Computed values

Within DFT (LDA), monoclinic ordered Sn0.25Ge0.5Si0.25O2 (space group C2/m) is found to have a mean electron effective mass of 0.28 m_e.

Within DFT-r2SCAN, monoclinic ordered AlSiAs0.75P0.25 (space group Cm) (remark: doubtful) is found to have a mean electron effective mass of 0.34 m_e.